First-principles data

At the r2SCAN+rVV10 level, imidazole adsorbed on methylated amorphous SiO2 with 2.8 Si-CH3/nm² and 1.4 OH/nm² (model of SiOCH) (lateral cell area: 1.45 nm²) (remark: one patch of a glass that a learned potential made; the slab may have a lower form) shows a shortest adsorbate–surface N–H distance (N of the adsorbate, H of the surface) of 1.59 Å, a shortest adsorbate–surface H–O distance (H of the adsorbate, O of the surface) of 1.86 Å and a net molecular charge in the adsorbed state (Bader partitioning) of 0.07 e.

According to r2SCAN+rVV10, butyl(dimethylamino)dimethylsilane adsorbed on amorphous Si3N4 with 4.3 NH2 and 4.3 NH per nm² (2.33 nm² cell) (remark: one patch of a glass that a learned potential made; the slab has a lower form) has a shortest adsorbate–surface N–H distance (N of the adsorbate, H of the surface) of 2.16 Å and a net molecular charge in the adsorbed state (Bader partitioning) of 0.00 e.